MoS3SeTa [No. 156] | rev-vdW-DF2 | lattice constant a 3.279 Å | lattice constant c 12.38 Å